First-principles data

- Mg2Sc2Ir4B [I4/mmm], (101) surface, 9.4 Å film: SevenNet-0 (machine-learned potential) surface energy γ 1.35 J m⁻²
- tetragonal intermetallic V4Al3 [I4/mmm], (100) facet, 6.2 Å film: HISS (remark: doubtful: it includes the strain energy of another functional's geometry) surface energy γ 2.48 J m⁻²
- tetragonal intermetallic Nb8Ni [I4/mmm], (110) facet, 20.3 Å film: PET-OMat-S (machine-learned potential) surface energy γ 2.25 J m⁻²
- Zr2Pd4ZnAl [P-3m1], (10-10) surface, 7.4 Å film: PET-OMat-S (machine-learned potential) surface energy γ 1.82 J m⁻²
- orthorhombic intermetallic Pd3Ag2Sn [Cmmm], (010) facet, 6.1 Å film: PBEsol surface energy γ 1.40 J m⁻²
- orthorhombic lanthanum ruthenium iron silicide La2RuFeSi4 [Amm2], (010) facet, 10.5 Å film: PBEsol surface energy γ 1.79 J m⁻²
- monoclinic CdAg2GeSeTe3 [Cm], (010) facet, 13.3 Å film: SevenNet-0 (machine-learned potential) surface energy γ 0.28 J m⁻²
- InAlSe2 [P-1], (010) surface, 15.1 Å film: LDA (remark: doubtful: it includes the strain energy of another functional's geometry) surface energy γ 0.28 J m⁻²